DFT results

formula, symmetry, method, maximum local magnetic moment [μB], magnetization [T], spin polarization ratio at the Fermi energy (absolute value) [%], energy change from FM to the most stable non-FM ordering [meV per magnetic atom]
LaScSi, I4/mmm, DFT (r2SCAN), 0.25, 0.15, 61, 7